Computed values

formula  space group  case  functional  ionization energy [eV]  expt.
silver tin selenide (Ag$_2$Sn$_3$Se$_8$)  C2/m, #12  (110) slab, t$_{film}$ = 13.0 Å  GGA-PBEsol  5.13  -
zinc monoselenide (ZnSe)  R3m, #160  (11$\bar{2}$0) slab, t$_{film}$ = 4.0 Å  optB88-vdW  6.01  ZnSe (F-43m): ionisation energy = 6.7 eV (sum of band gap and electron affinity)
palladium silver fluoride (PdAgF$_4$)  P2$_1$/c, #14  (001) slab, t$_{film}$ = 11.2 Å  WC  6.70  -
In2PSb  -  (110) film, about 9 Å thick, with As for the outermost P  HSE  5.12  -